Computed values

| Crystal | Case | Method | Remark | Energy of reaction for ligand uptake [eV] |
|---|---|---|---|---|
| GaF3(01-12) at its sixfold site | reaction Ga(HCOO)2* + F* + HCOOH(g) → Ga(HCOO)3* + HF(g) at a top Ga atom (originally bonded to 6 F), 2.01 nm² cell | HSE06-D3(BJ)//r²SCAN+rVV10 | not checked against measurements; a state may be metastable | 0.10 |
| β-ZrF4(-111) surface | reaction ZrH* + F* + H2(g) → ZrH2* + HF(g) at a top Zr atom (originally bonded to 6 F), 1.80 nm² cell | RPBE//r²SCAN+rVV10 | not checked against measurements | 1.67 |
| SnF4(001) slab | reaction Sn(NMe3)* + NMe3(g) → Sn(NMe3)2* at a top Sn atom (originally bonded to 6 F), 1.65 nm² cell | r²SCAN+rVV10 | not checked against measurements; a state may be metastable | 0.58 |
| sixfold-coordinated site on the α-AlF3 (01-12) surface | reaction Al* + CO(g) → Al(CO)* at a top Al atom (originally bonded to 6 F), 1.92 nm² cell | ωB97M-V//r²SCAN+rVV10 | not checked against measurements; a state may be metastable | -0.27 |
| CaF2(111) | reaction Ca* + F* + H(Me2amd)(g) → Ca(Me2amd)* + HF(g) (Me2amd = N,N'-dimethylacetamidinate) at a top Ca atom (originally bonded to 7 F), 1.52 nm² cell | ωB97M-V//r²SCAN+rVV10 | not checked against measurements | 1.32 |
| α-PdCl2(110) | reaction Pd* + en(g) → Pd(en)* (en = ethylenediamine) at a top Pd atom (originally bonded to 4 Cl), 1.55 nm² cell | r²SCAN+rVV10 | not checked against measurements | -1.57 |
| bare monoclinic ZrO2(-111) | reaction Zr(OiPr)* + iPrOH(g) → Zr(OiPr)2* + H* (on O) at a top Zr atom (originally bonded to 6 O), 1.33 nm² cell | RPBE//r²SCAN+rVV10 | not checked against measurements | -0.09 |
| GaN(0001) at θ(Cl) = 0.75 ML with respect to top-layer Ga | reaction Ga* + Cl* + Hacnac(g) → Ga(acnac)* + HCl(g) (acnac = 4-iminopent-2-en-2-olate) at a top Ga atom (originally bonded to 3 N and 2 Cl), 1.05 nm² cell | HSE06-D3(BJ)//r²SCAN+rVV10 | not checked against measurements; the polar slab has an unscreened field | -0.10 |
| NiF2(110) slab | reaction Ni* + F* + HI(g) → NiI* + HF(g) at a top Ni atom (originally bonded to 5 F), 1.20 nm² cell | HSE06-D3(BJ)//r²SCAN+rVV10 | not checked against measurements | -0.49 |
| chlorinated monoclinic HfO2(-111) surface at a Cl coverage of 9.2 nm⁻² | reaction Hf(CF3COO)3* + Cl* + CF3COOH(g) → Hf(CF3COO)4* + HCl(g) at a top Hf atom (originally bonded to 4 O and 3 Cl), 1.31 nm² cell | RPBE//r²SCAN+rVV10 | not checked against measurements; includes the strain of a crowded layer; may include a rearrangement of the surface | 0.36 |
| amorphous ZrF4 | reaction ZrBr3* + F* + SiBr4(g) → ZrBr4* + SiFBr3(g) at a top Zr atom (originally bonded to 6 F), 1.39 nm² cell | ωB97M-V//r²SCAN+rVV10 | not checked against measurements; a state may be metastable; one site of one small amorphous model | 0.22 |
| ZnF2(110) | reaction Zn(CF3COO)* + F* + CF3COOH(g) → Zn(CF3COO)2* + HF(g) at a top Zn atom (originally bonded to 5 F), 1.65 nm² cell | r²SCAN+rVV10 | not checked against measurements; a state may be metastable | -0.10 |